DFT results

| Compound | Space group | Method | Remark | E_mix (ref. RuSi and RuGe, both P213) [meV/atom] |
|---|---|---|---|---|
| rhombohedral ordered RuSi0.75Ge0.25 | R3, No. 146 | DFT-PBEsol | - | 10.29 |
| monoclinic ordered RuSi0.5Ge0.5 | P2_1, No. 4 | N12 | doubtful: it includes the strain energy of another functional's geometry | 9.982 |